Calculated properties

crystal; system; theory; remark; C_Q (e²qQ/h) of ⁶⁷Zn [MHz]
non-crystalline InGaZnO4 formed by cooling at 3 kelvin per picosecond; "Zn atom (bonded to 4 O; 3.16 Å from the defect) at interstitial H (charge -1; as a hydroxyl; nearest metals Ga at 2.6 Å, Ga at 2.6 Å, Zn at 3.1 Å, Zn at 3.1 Å and Zn at 3.2 Å)"; HSE06 on r2SCAN geometries; "such values missed their lab check; a learned potential made the glass; metals trap two of the electrons, and in HSE06 such forms are almost never as stable as charge +1; includes a lasting rearrangement of the glass"; -20.7